First-principles data

1. intermetallic Mg2Pt4In3 [Cmce]: r2SCAN unscreened plasma energy of free electrons 4.52 eV, least unscreened plasma energy over polarisations 3.53 eV, lowest plasmon 12.23 eV, plasmonic quality −ε1/ε2 at 633 nm 0.63, sunlight absorbed by an opaque piece 32 %, daylight through a 10 nm film 32 %
2. platinum gold boride Pt2AuB2 [I4/mmm]: r2SCAN resistivity times mean free path along worst axis 26.7 ×10⁻¹⁶ Ω m²